Calculations on interstitial H in amorphous In-Ga-Mg oxide (In:Ga:Mg = 1:1:1) (154-atom sample no. 2, Fermi level at the conduction band minimum, against ½H2) with r²SCAN (remark: a learned potential made the glass; the activation energy is too high, to judge by measurements on In-Ga-Zn oxides) yield a sum of the lowest formation energy and the long-range migration barrier, charge +1 of 0.46 eV.
Calculations on H_i in amorphous InGaZnO4 with a low mass density of 5.53 g/cm³ (E_F at CBM, ½H2 as reference state, 168-atom structure no. 2) with HISS (remark: a learned potential made the glass; the activation energy is too high, to judge by measurements) yield a sum of the lowest formation energy and the long-range migration barrier, charge +1 of 0.67 eV.
Calculations on H interstitial in amorphous In-Ga-Zn-O (In:Ga:Zn = 3:1:1) (E_F at CBM, ½H2 as reference state, 168-atom structure no. 2) with HSE (remark: a learned potential made the glass; the activation energy is too high, to judge by measurements) yield a sum of the lowest formation energy and the long-range migration barrier, charge +1 of -0.04 eV.
Calculations on H interstitial in amorphous In-Ti-O (In:Ti = 5:1) (E_F at CBM, ½H2 as reference state, 155-atom structure no. 3) with DD-PBE0 (remark: a learned potential made the glass; the activation energy is too high, to judge by measurements on In-Ga-Zn oxides) yield a sum of the lowest formation energy and the long-range migration barrier, charge +1 of 0.59 eV.
With r²SCAN, we obtain for H interstitial in amorphous Ga-Zn-O (Ga:Zn = 1:2) (sample-averaged, Fermi level at the conduction band minimum (n-type limit), ½H2 reference) (remark: a learned potential made the glass; the activation energy is too high, to judge by measurements) a sum of the lowest formation energy and the long-range migration barrier, charge +1 of 0.38 eV.
With r²SCAN, we obtain for interstitial H in amorphous In-Ga-Zn oxide (In:Ga:Zn = 1:1:4) (mean over samples, Fermi level at the conduction band minimum, against ½H2) (remark: a learned potential made the glass; the activation energy is too high, to judge by measurements) a sum of the lowest formation energy and the long-range migration barrier, charge +1 of 0.01 eV.
Calculations on H interstitial in amorphous In-Zn-O (In:Zn = 2:1) (E_F at CBM, ½H2 as reference state, 168-atom structure no. 4) with HISS (remark: a learned potential made the glass; the activation energy is too high, to judge by measurements) yield a sum of the lowest formation energy and the long-range migration barrier, charge +1 of -0.09 eV.
With DD-PBE0, we obtain for H interstitial in amorphous In-Si-Zn-O (In:Si:Zn = 3:1:2) (E_F at CBM, ½H2 as reference state, 145-atom structure no. 2) (remark: a learned potential made the glass; the activation energy is too high, to judge by measurements on In-Ga-Zn oxides) a sum of the lowest formation energy and the long-range migration barrier, charge +1 of 0.82 eV.
With HSE06 (relaxed in HSE06), we obtain for H interstitial in amorphous In-W-Zn-O (In:W:Zn = 3:1:2) (E_F at CBM, ½H2 as reference state, 155-atom structure no. 3) (remark: a learned potential made the glass; the activation energy is too high, to judge by measurements on In-Ga-Zn oxides) a sum of the lowest formation energy and the long-range migration barrier, charge +1 of 0.55 eV.
Calculations on interstitial H in amorphous In2O3 (in cells of 150 atoms) (E_F at CBM, ½H2 as reference state, 150-atom structure no. 3) with r²SCAN (remark: a learned potential made the glass; the activation energy is too high, to judge by measurements on In-Ga-Zn oxides) yield a sum of the lowest formation energy and the long-range migration barrier, charge +1 of -0.54 eV.